{"formula": "MnFe", "sg": "P6mm", "xc": "rev-vdW-DF2", "remark": "doubtful: it includes the strain energy of another functional's geometry", "total-energy difference E − E(ordered P3̄m1) [meV per atom]": 446.6}
{"formula": "MgHf₂Ni₄Al", "sg": "P312", "xc": "GAM", "remark": "doubtful: it includes the strain energy of another functional's geometry", "total-energy difference E − E(ordered P3̄m1) [meV per atom]": 0.084}
{"formula": "ordered RuSi₀.₅Ge₀.₅", "sg": "Fm3̄m", "xc": "rev-vdW-DF2", "remark": "doubtful: it includes the strain energy of another functional's geometry", "total-energy difference E − E(ordered P3̄m1) [meV per atom]": 12.88}
{"formula": "Zr₃TaC₂", "sg": "C2/m", "xc": "OFR2", "remark": "doubtful: the cells may differ in a second way, such as a distortion that only some of them made, so their differences needn't come from the stated change", "total-energy difference E − E(ordered P3̄m1) [meV per atom]": -16.15}
{"formula": "Ni2AuCuSn4", "sg": "P-31m", "xc": "DFT-LDA", "remark": "doubtful: it includes the strain energy of another functional's geometry", "total-energy difference E − E(ordered P3̄m1) [meV per atom]": 8.924}
{"formula": "LiScTe2", "sg": "Pnnm", "xc": "DFT-LDA", "remark": "doubtful: it includes the strain energy of another functional's geometry", "total-energy difference E − E(ordered P3̄m1) [meV per atom]": 35.04}
{"formula": "Cu₂FeAlO₄", "sg": "P3̄1m", "xc": "GGA-PBEsol", "remark": "doubtful", "total-energy difference E − E(ordered P3̄m1) [meV per atom]": 6.445}